Computed values

| Compound | Space group | Case | Functional | Remark | Result |
|---|---|---|---|---|---|
| tetragonal HfPt6Ga | P4/mmm, No. 123 | - | hybrid DFT (HSE06) | - | density of states within about 0.4 eV of the Fermi level 0.389 states/eV per atom |
| orthorhombic V3GaN | Cmcm, No. 63 | - | SCAN | - | density of states within about 0.4 eV of the Fermi level 0.713 states/eV per atom |
| tetragonal CoPtNi3Al3 | P4mm, No. 99 | - | optB88-vdW | - | density of states within about 0.4 eV of the Fermi level 0.674 states/eV per atom |
| Hf8C3N2 | C2/m | B substituting for C (site 2 of 2), 1 in 6 | r²SCAN+D3(BJ)+SOC | - | density of states within about 0.4 eV of the Fermi level 0.376 states/eV per atom |
| orthorhombic BaInAs | Pnma, No. 62 | - | hybrid DFT (HSE06) | - | density of states within about 0.4 eV of the Fermi level 0.138 states/eV per atom |
| tetragonal La2SnPbO2 | P4mm, No. 99 | - | hybrid DFT (HSE06) | doubtful | density of states within about 0.4 eV of the Fermi level 0.197 states/eV per atom |
| rhombohedral Li2NiO6I | R3, No. 146 | Co(Ni), 1 out of 4 | r²SCAN+rVV10 | - | density of states within about 0.4 eV of the Fermi level 0.298 states/eV per atom; spin polarisation near the Fermi level -34.87 %; net spin moment of the cell 12.99 μB; largest spin moment on one atom 3.130 μB |
| TiWB2 | Amm2 | neutral W-on-Ti antisite, 28-atom cell | HISS | - | density of states within about 0.4 eV of the Fermi level 0.207 states/eV per atom |
| tetragonal LaSc2In3 | P4/mmm, No. 123 | Mn(Sc), 1 out of 8 | hybrid DFT (HSE06) | - | density of states within about 0.4 eV of the Fermi level 0.487 states/eV per atom; spin polarisation near the Fermi level 7.14 %; net spin moment of the cell 5.447 μB; largest spin moment on one atom 4.524 μB |
| trigonal Ni3Cu3Al2 | P3m1, No. 156 | Sn(Al) (next to 6 Al and 6 Cu), 12.5% Sn-doped | DFT-PBEsol | - | density of states within about 0.4 eV of the Fermi level 0.783 states/eV per atom; spin polarisation near the Fermi level -36.34 %; net spin moment of the cell 4.837 μB; largest spin moment on one atom 0.594 μB |
| La2ZrRh4Sb3 | P-4m2 | - | DFT-PBEsol | - | density of states within about 0.4 eV of the Fermi level 0.725 states/eV per atom |
| Ag2TcBr6 | - | free-standing 2D crystal | r²SCAN+D3(BJ) | - | density of states within about 0.4 eV of the Fermi level 0.849 states/eV per atom |